DFT results

| formula | system | theory | remark | dissociation energy at 0 K [eV] |
|---|---|---|---|---|
| gas-phase dissociation (CH2SiCl2)2⁺ → C2H3Cl4Si2 (SMILES Cl[Si]1(Cl)[CH][Si](Cl)(Cl)C1) + H⁺ | parent molecule: 1,1,3,3-tetrachloro-1,3-disilacyclobutane | ωB97M-V//ωB97X-D3(BJ) | not checked against measurements | 7.96 |